First-principles data

We ran transition-state theory on optB88-vdW//r²SCAN+rVV10 (no better than guessing on published processes) on the initial uptake of bis(tert-butylimido)bis(dimethylamido)molybdenum after the inhibitor (dimethylamino)trimethylsilane (100 Pa; a full layer wherever it stays) on bare Mo(110) versus amorphous Si3N4 with 4.3 NH2 and 4.3 NH per nm² (precursor at 10 Pa) (remark: r2SCAN+rVV10 missed its lab check on sticking probabilities; first steps on ideal surfaces, not a film's selectivity; one patch of a glass that a learned potential made; the limits are for a further step that takes 1 s or no time; the slab has a lower form; this approach missed its lab check on selectivity; uptake on Mo(110) may be too low) and found that its lower limit of log_10[R_uptake(Mo(110))/R_uptake(Si3N4)] at 350 °C is -10.6 and its upper end of the range of log10(rate on Mo(110) / rate on Si3N4) for uptake at 350 °C is -8.2.